| crystal | system | method | remark | lg(k$_{rev}$/s⁻¹) at 300 °C, site-normalised, unit coverages |
|---|---|---|---|---|
| dissociative step Si$_{2}$H$_{6}$* → 2 SiH$_{3}$* on the Si-terminated NbSi$_{2}$(10-12) slab precovered to 5.2 I nm⁻² | 1.53 nm² cell | harmonic transition-state theory on r²SCAN+rVV10//rev-vdW-DF2 | the same calculation in rev-vdW-DF2 missed its lab check on clean surfaces' barriers; the layer rearranges into a higher form than its reference, and a lower one may exist; an adsorbed state may be short-lived; no saddle, and the path may rise further | -11.2 |
| MoO(OH)Cl$_{2}$* + H* -> MoOCl$_{2}$* + H$_{2}$O* step on the Si-terminated Mo$_{5}$Si$_{3}$(110) slab | - | harmonic transition-state theory on optB88-vdW//rev-vdW-DF2 | the same calculation in rev-vdW-DF2 missed its lab check on barriers; close to its periodic image, so may depend on the cell's size; the barrier may be far too high, as the path may not begin at the reactant's lowest pose; only an estimate, as no saddle converged | 5.1 |